Calculated properties

crystal	symmetry	system	functional	remark	result	measured
trigonal AsGa3N4	P3m1, No. 156	-	GW (G₀W₀@PBE)	-	theoretical band gap 0.38 eV	-
tetragonal VZrN2	P4/mmm, No. 123	+2.25% uniaxial strain along [110]	CHGNet 0.3.0 (machine-learned potential)	-	volume 10.8 Å³ per atom	-
monoclinic NiCo2Pd3Si3	Pm, No. 6	-	LDA	doubtful: it includes the strain energy of another functional's geometry	formation energy -0.56 eV atom⁻¹	-
δ′-niobium nitride	P63/mmc, No. 194	started as NiAs type	LDA	doubtful: it includes the strain energy of another functional's geometry	formation energy -1.42 eV atom⁻¹	NbN (phase not stated): formation enthalpy = -59 kcal/mol (298 K)
monoclinic BiSbSeTe2	Cm, No. 8	+4.5% biaxial strain in the (001) plane, other dimensions held	PET-OMat-S+D3(BJ) (machine-learned potential)	-	elastic strain energy 23.82 meV per atom; average in-plane stress (σ_xx + σ_yy)/2 (tensile > 0) 2.323 GPa	-
Al3AsSb2	Imm2	-	r2SCAN	-	volume 27.2 Å³ per atom	-
TiCoCu2	Pmmm	+1.5% uniaxial strain along [100]	MACE-MPA-0 (machine-learned potential)	-	elastic strain energy 0.816 meV per atom; uniaxial stress (tension positive) 1.349 GPa	-
tetragonal CoTiSr2O6	P4/mmm, No. 123	+3% uniaxial strain along [001]	LDA	-	electronic density of states near the Fermi level (within about 0.2 eV) 0.494 states/eV per atom; degree of spin polarisation around E_F -88.94 %	-
rhombohedral Co3FeSe8	R-3, No. 148	-	PET-OMat-S (machine-learned potential)	-	volume 16.6 Å³ per atom	-
tetragonal CaTiO3	I4/mcm	-	HSE06	-	theoretical minimum direct band gap 3.768 eV	CaTiO3 (orthorhombic perovskite, Pnma): smallest direct gap = 3.5 eV (Gamma-Gamma, approximate)
monoclinic Zn4Hg4S5Se3	Cm, No. 8	+3% uniaxial strain along [100]	r2SCAN	-	volume 24.1 Å³ per atom	-
monoclinic MnLiSeTe	Cm, No. 8	-	PBEsol	-	volume 24.1 Å³ per atom	-